compound; symmetry; system; method; remark; result
Ba2SO5; C2; -; MN15-L; -; directionally averaged hole effective mass (harmonic mean) 2.048 mₑ
Ag12Ga3Sn; P4/mmm; Pb substituting for Ga (site 2 of 2), 1 in 6; DFT-PBEsol; doubtful; substitution energy 0.69 eV